We ran harmonic transition-state theory on rev-vdW-DF2 on the ALD surface step SiH4* + Cl* → SiH3* + HCl* on Rh(111) with 4.0 nm⁻² of preadsorbed Cl (surface cell area 1.01 nm²) (remark: this method missed its lab check on clean surfaces' barriers; an adsorbed state may be short-lived; the saddle has no imaginary mode on a rigid slab; a lower path, on which other bonds change too, may exist; DFT didn't follow the whole path) and found that its log10 of the backward rate constant in s⁻¹ (300 °C, per site at unit coverages) is 3.8.
When the dissociation of BH2N(C(CH3)(NCH3))(CH3)* into BHN(C(CH3)(NCH3))(CH3)* and H* on Ru(10-15) is calculated with harmonic transition-state theory on rev-vdW-DF2 (remark: this method missed its lab check on barriers; a bond is so stretched that an adsorbate may be little more than its pieces), the log10 of the backward rate constant in s⁻¹ (300 °C, per site at unit coverages) is 8.1.